alpha-Al$_{2}$O$_{3}$, nearest-neighbor Y$_{\mathrm{Al}}$–Ga$_{\mathrm{Al}}$ pair, most favourable atomic arrangement for each defect charge; HSE06 (remark: the supercell may bias an open shell's anisotropy; not checked against measurements); lowest principal value of the elastic dipole (positive if it expands the crystal) (charge +1, Fermi level at the valence band top) 25.9 eV; middle principal value of the elastic dipole (positive if it expands the crystal) (charge +1, Fermi level at the valence band top) 26.2 eV; highest principal value of the elastic dipole (positive if it expands the crystal) (charge +1, Fermi level at the valence band top) 30.2 eV
3C-SiC, nearest-neighbor B$_{\mathrm{Si}}$–B$_{\mathrm{C}}$ pair, 3C polytype, charge +1, spin 1/2, about Cs symmetry, nucleus: B with 3 C at 1.64 Å, part of the defect, 2.51 Å from the atom with the most spin; DD-PBE0 on HSE06 geometries (remark: probably depends on the cell's size); isotropic ¹¹B hyperfine coupling a -1.97 MHz; axial ¹¹B hyperfine coupling b (A∥ = a + 2b) -0.47 MHz; quadrupole coupling eQVzz/h of ¹¹B 3.80 MHz; net spin on the atom (in its Voronoi cell) 0.003 electrons
hydrogen interstitial close to the amorphous La$_{2}$O$_{3}$/amorphous HfO$_{2}$ interface, in a-HfO$_{2}$ 3.8 Å from interface 1, bound to 1 O at charge +1, to 2 Hf + 2 La at charge -1, Fermi energy at the a-La$_{2}$O$_{3}$ valence-band edge, against the isolated H$_{2}$ molecule; HSE06 (remark: one site in one model; its depth differs with its charge; not checked against measurements); formation energy (charge +1) -2.33 eV; formation energy (charge -1) 3.69 eV
reaction Ni(acac)* → Ni(CH3C(O)CHC(CH2)O)* + H* on Si-terminated NiSi2(111), acac: acetylacetonate; rev-vdW-DF2 (remark: the barrier may be too low, as DFT didn't follow the whole path); C-H distance in the transition state (breaking bond) 1.62 Å; zero-point correction to the forward barrier -0.13 eV
SiHCl$_{2}$–Cl bond-breaking step SiHCl$_{3}$* → SiHCl$_{2}$* + Cl* on Si-terminated CoSi$_{2}$(111) with 1.3 iPr-amd nm⁻² preadsorbed, 1.49 nm² cell, iPr-amd: N,N'-diisopropylacetamidinate; optB88-vdW//rev-vdW-DF2 (remark: the same calculation in rev-vdW-DF2 missed its lab check on clean surfaces' barriers; the clean surface's cell may differ in width; it binds differently on the clean surface); energy of the transition state less that on the clean surface, both relative to the gas -0.16 eV
amorphous In-Zn mixed oxide with a molar In-to-Zn ratio of 1:5, Zn atom (bonded to 3 O; to 4 O without the defect; 2.08 Å from the defect) at an O vacancy (charge 0; the missing O was bonded to 1 In and 3 Zn; nearest metals Zn at 1.7 Å, In at 1.8 Å, Zn at 2.1 Å, Zn at 2.2 Å and Zn at 3.2 Å); r²SCAN (remark: not checked against measurements; a learned potential made the glass; includes a lasting rearrangement of the glass; with the core hole its sign may differ); initial-state Zn 1s binding-energy shift (relative to its element's mean in the defect-free film) 0.92 eV; initial-state Zn 1s binding-energy shift (relative to the same atom without the defect) 0.86 eV
zinc-blende ZnSe (space group F$\bar{4}$3m), Ge$_{\mathrm{Zn}}$, neutral charge state; HSE06 (remark: from a small supercell, whose images affect the defect strongly); distance from Ge to Se (the 4 nearest Se) 2.67 Å; stretching force constant between Ge and Se (the 4 nearest Se) 3.6 eV/Å²
CH$_{3}$CHCHCH$_{2}$(a) → CH$_{2}$CHCHCH$_{2}$(a) + H(a) on the Ir(100) facet; rev-vdW-DF2; C-H distance in the transition state (breaking bond) 1.40 Å; magnitude of the transition state's imaginary frequency (rigid slab) 755 cm-1; net Bader charge on the adsorbate in the transition state -0.01 e; zero-point correction to the forward barrier -0.13 eV
amorphous In-Ga-Zn oxide (In:Ga:Zn = 1:3:6), H atom (neighbours Ga at 1.63 Å (which has 4 O), In at 1.94 Å (5 O), Zn at 2.20 Å (3 O); nearest O at 2.39 and 2.39 Å) at an O vacancy holding one H (charge -1; as H on metal; the missing O was bonded to 1 In, 1 Ga and 2 Zn; nearest metals Zn at 1.6 Å, Zn at 1.8 Å, Ga at 2.2 Å, In at 2.3 Å and Zn at 2.6 Å); LAK on r2SCAN geometries (remark: such values missed their lab check, which had only other elements; a learned potential made the glass; it may ionize in a larger cell; metals trap two of the electrons, and in HSE06 such forms are almost never as stable as charge +1); quadrupole coupling C_Q of ²H 0.059 MHz; field-gradient asymmetry η 0.67
diamond cubic Si, nearest-neighbor Na$_{\mathrm{i}}$–Au$_{\mathrm{Si}}$ pair, charge -1, spin 1/2, about C1 symmetry, nucleus: Si with 4 Si at 2.35 to 2.36 Å, 3.83 Å from the atom with the most spin; HSE06; net spin on the atom (in its Voronoi cell) 0.027 electrons; net s spin on the atom (in its PAW sphere) 0.003 electrons; net p spin on the atom (in its PAW sphere) 0.010 electrons; net d spin on the atom (in its PAW sphere) 0.001 electrons
AlN(0001), with three F for every four top Al atoms, after replacing 1.0 N per nm² by 3 F each, reaction N(surface) + 3 HF(g) → 3 F(surface) + NH3(g), cell area 1.00 nm²; RPA@PBEsol//r2SCAN+rVV10 (remark: not checked against measurements; a rebuilt layer, which a real surface needn't reach; the polar slab has an unscreened field); mean reaction energy (from zero up to this coverage) -4.07 eV
Ti2N (space group P42/mnm), dissolved Fe, rich limits set by the pure elements or spontaneous vacancies, ignoring other compounds; PBEsol on r2SCAN geometries (remark: not checked against measurements); equilibrium activation energy of diffusion as an interstitial, from its most stable site (Ti-rich) 1.49 eV; equilibrium activation energy of diffusion as an interstitial, from its most stable site (N-rich) 3.50 eV
in-plane diffusion of Si in the Σ = 7 (321)[$\bar{1}$11] symmetric tilt grain boundary of Rh (fcc); r²SCAN (remark: this method missed its lab check); migration barrier of the pair of substitutional Si and a vacancy on Rh sites (along [-111]) 1.32 eV; migration barrier of the pair of substitutional Si and a vacancy on Rh sites (along [1-45]) 1.46 eV; migration barrier of the Si interstitial or interstitialcy (along [1-45]) 2.41 eV
short-circuited V(111)/wurtzite AlN(0001)/V(111) capacitor, 8 cation monolayers, single-domain state, abrupt contacts to body-centred cubic V strained onto the film; spin-polarized r2SCAN+rVV10 on geometries relaxed without spin (remark: the same calculation in HSE06 missed its lab check; an electrode reconstructed); electron barrier (interface that the polarization points away from) 2.65 eV; electron barrier (interface that the polarization points toward) 2.37 eV; hole barrier (interface that the polarization points away from) 2.27 eV; hole barrier (interface that the polarization points toward) 2.55 eV
polar orthorhombic (Pca21) ZrO2 with Zn on 3.12% of the cation sites and compensating vacancies on 1.56% of the O sites, (111) film at -2% biaxial strain, one quasi-random Zr31ZnO63 cell, uniform polarization reversal with oxygen crossing the cation planes, through Pbcm; r²SCAN (remark: the same calculation in r2SCAN+rVV10 missed its lab check; real films switch at far lower fields); intrinsic coercive field from the path's steepest slope (forward) 13.5 MV/cm; intrinsic coercive field from the path's steepest slope (backward) 13.9 MV/cm
amorphous In-Ga-Zn-O (In:Ga:Zn = 4:1:1), O atom (bonded to 3 In and 1 Zn; 2.56 Å from the defect) at an O vacancy with one H 4.1 Å away (charge -1; as H on metal; the missing O was bonded to 3 In and 1 Ga; the metals nearest to the vacant site are In at 1.6 Å, In at 1.7 Å, In at 2.5 Å, In at 3.3 Å and In at 3.4 Å); r²SCAN (remark: such values missed their lab check; a learned potential made the glass; it may ionize in a larger cell; metals trap two of the electrons, and in HSE06 such forms are almost never as stable as charge +1); quadrupole coupling C_Q of ¹⁷O -4.21 MHz; field-gradient asymmetry η 0.48